{"compound": "(0 0 1)-oriented monoclinic Sr2O5I surface", "space_group": "C2", "system": "16.9 Å film", "method": "r²SCAN", "average distance from each atom to its closest neighbor [Å]": 2.045, "vertical distance between the film's topmost and bottommost nuclei [Å]": 14.79, "minimum nearest-neighbour distance [Å]": 1.833}